Simulation summary

a T-phase (P42/nmc) ZrO2 (101) film with 6 layers of metal ions and vacuum on both sides (indexed on a 3.6 × 3.6 × 5.2 Å cell, bare, doped with 2 Lu for Zr and 1 O vacancy per 45 Å² cell, dopants in the middle layers) was studied in r2SCAN+rVV10 (remark: not checked against measurements; the doped film is only metastable), where its Lu substitution energy, bixbyite-structure Lu2O3 consumed and monoclinic ZrO2 produced equals 0.035 eV per Lu and its magnitude of the doping-induced change in the vacuum-level step equals 0.00 eV.